| formula | symmetry | theory | remark | result |
|---|---|---|---|---|
| monoclinic La₂MnZrS₆ | P2₁/c, No. 14 | DFT (r2SCAN) | - | elastic tensor component C46 2.2 GPa |
| MoCoP2 | Pnma | DFT (r2SCAN) | - | shortest Co–P distance 2.17 Å; shortest Mo–P distance 2.46 Å |
| monoclinic BiRe₂O₆ | C2/c, No. 15 | DFT (r2SCAN) | - | optical reflectivity R at 450 nm 22 %; optical reflectivity R at 550 nm 20 %; optical reflectivity R at 633 nm 27 %; optical reflectivity R at 650 nm 30 % |
| tetragonal TbEr(PO₄)₂ | I-4m2, No. 119 | hybrid DFT (HSE06) | 4f levels left out | calculated min. direct gap 8.02 eV |
| tetragonal HfCo₄Zn₈ | I4/mmm, No. 139 | DFT (r2SCAN) | - | calculated bandgap energy 0.00 eV |
| tetragonal SrMgAg₂Al | I-4m2, No. 119 | DFT (r2SCAN) | - | unscreened plasma energy of the conduction electrons 5.64 eV; unscreened plasma energy (minimum over polarisation directions) 4.47 eV; ħω of the lowest plasmon 8.57 eV; plasmonic quality factor −ε1/ε2 at 633 nm 2.1; solar absorptance at zero transmittance 23 %; luminous transmittance T_lum for a 10 nm thin film 43 % |
| tetragonal Y₄RuPt₃ | P4/mmm, No. 123 | DFT (r2SCAN) | - | ΔEf -1.06 eV/atom |
| monoclinic RbAmW₂O₈ | C2/c, No. 15 | DFT (r2SCAN) | - | mean Bader atomic volume of rubidium 23.3 Å^3; mean Bader atomic volume of americium 17.1 Å^3; mean Bader atomic volume of tungsten 9.2 Å^3; mean Bader atomic volume of oxygen 13.5 Å^3 |
| rhombohedral Cs₃Rb₂AuBi₂ | R-3m, No. 166 | r2SCAN+rVV10 shifted to the HSE06 gap | - | calculated absorption threshold measured from the band-gap energy 0.57 eV; energy at which direct absorption first reaches 10 per micrometre 1.94 eV; optical absorption coefficient for vertical transitions at a wavelength of 589 nm 17 per μm; η_max of an ideal 0.5 μm thick solar cell (direct transitions only) 18.5 % |
| orthorhombic TiNbCr | Imma, No. 74 | DFT (r2SCAN) | - | average Bader charge of Ti 1.13 e; average Bader charge of Nb -0.52 e; average Bader charge of Cr -0.61 e |
| monoclinic MgIr₃P₂ | C2/m, No. 12 | DFT (r2SCAN) | - | volume 15.1 Å3/atom |
| Hf5Ru4Al | P4/mmm | DFT (r2SCAN) | - | average imaginary part of the interband relative permittivity (800–2500 nm) 34 |
| tetragonal Fe₂Rh₃Zn | P4/mmm, No. 123 | DFT (r2SCAN) | - | elastic tensor component C11 315 GPa; elastic tensor component C12 164 GPa; elastic tensor component C13 155 GPa; elastic tensor component C33 312 GPa; elastic tensor component C44 119 GPa; elastic tensor component C66 127 GPa |
| Y2Ir3Si5 | Ibam | DFT (r2SCAN) | - | maximum ρλ over the transport axes 36.2 ×10⁻¹⁶ Ω m² |
| cubic NbCr₄Al | F-43m, No. 216 | DFT (r2SCAN) | - | abs. cross section per particle volume (small sphere in water, 400–700 nm) 9.7 μm²/μm³; abs. cross section per particle volume (small sphere in water, 700–1350 nm) 2.3 μm²/μm³ |
| orthorhombic CsNiPu₂Se₄ | Cmcm, No. 63 | r2SCAN+rVV10 | - | Pu 5f-band center vs. EF (occupied states) -0.99 eV; number of electrons in occupied 4p states per Se atom 4.6; Se 4p-band center vs. EF (occupied states) -3.30 eV |
| AgBiVO5 | C2/c | DFT (r2SCAN) | - | average Bader charge of Ag 0.74 e; average Bader charge of Bi 2.35 e; average Bader charge of V 2.25 e; average Bader charge of O -1.07 e |
| ZrTaN3 | Pnma | DFT (r2SCAN) | - | energy above the convex hull 54 meV atom⁻¹; cohesive energy of the solid 7.07 eV/atom; crystallographic density Dx 9.72 g/cm^3; formation energy with SOC -1.465 eV/atom |
| NiCrO4 | C2/m | r2SCAN+U | - | average electron effective mass 5.10 m_0 |
| tetragonal Pr₂Ti₂O₅S₂ | I4/mmm, No. 139 | DFT (r2SCAN) | - | number of electrons in occupied 3p states per S atom 4.7; S 3p-band center vs. VBM (occupied states) -1.58 eV |
| orthorhombic AsPO₅ | P2₁2₁2₁, No. 19 | hybrid DFT (HSE06) | - | calculated min. direct gap 4.56 eV; calculated Eg (with SOC) 4.53 eV |
| SrInMoF6 | P-31c | r2SCAN+U | - | number of electrons in occupied 5s states per In atom 1.9; In 5s-band center vs. VBM (occupied states) -1.50 eV; number of electrons in occupied 5p states per In atom 0.4; In 5p-band center vs. VBM (occupied states) -4.91 eV; number of electrons in occupied 4d states per Mo atom 3.9; Mo 4d-band center vs. VBM (occupied states) -2.83 eV |
| rhombohedral MnCo₂NiGa₄ | R-3m, No. 166 | DFT (r2SCAN) | - | Im ε_inter at ħω = 0.5 eV 23; Im ε_inter at ħω = 0.75 eV 19; Im ε_inter at ħω = 1 eV 21; Im ε_inter at ħω = 1.25 eV 19; Im ε_inter at ħω = 1.5 eV 14; Im ε_inter at ħω = 2 eV 13 |
| tetragonal Rb₄RhO₄ | I4/m, No. 87 | DFT (r2SCAN) | - | average spin moment per Rh atom including induced moments 3 Bohr magnetons |
| La2GeSi | Amm2 | DFT (r2SCAN) | - | Im ε_inter at ħω = 3 eV 15; Im ε_inter at ħω = 5 eV 8.8 |
| triclinic Cs₂Hg₃Ti₂S₈ | P-1, No. 2 | r2SCAN+rVV10 | - | ΔEf -1.03 eV/atom |
| sodalite-type Mg₄P₆N₁₂S | - | DFT (r2SCAN) | - | EFG tensor eigenvalue Vzz for N 5.64 ×10²¹ V/m²; (Vxx − Vyy)/Vzz at the N site 0.63; modulus of the nitrogen nuclear quadrupole coupling e²Qq/h 2.79 MHz; frequency of the uppermost N NQR line 2.53 MHz; EFG tensor eigenvalue Vzz for S 0.00 ×10²¹ V/m² |
| rhombohedral Ba₃Cr₂O₆ | R-3c, No. 167 | r2SCAN+U | - | energy above the convex hull 0.0 meV atom⁻¹; crystallographic density Dx 6.26 g/cm^3 |
| Ba2BiRuO6 | P63/mmc | DFT (r2SCAN) | - | hole eff. mass (ab plane) 0.29 m_0; effective hole mass along the crystallographic c axis 3.8 m_0 |
| hexagonal YPbH | P-6m2, No. 187 | DFT (r2SCAN) | - | average Bader charge of Y 1.68 e; average Bader charge of Pb -0.93 e; average Bader charge of H -0.75 e |
| trigonal RbSrInCl₆ | P-31c, No. 163 | r2SCAN+rVV10 | - | volume 32.6 Å3/atom |
| trigonal Pd₂Pt₃Ag | P-3m1, No. 164 | DFT (r2SCAN) | - | Curie point 237 K; TMF 346 K; Curie–Weiss temperature 343 K; spin-wave bandwidth 537 meV |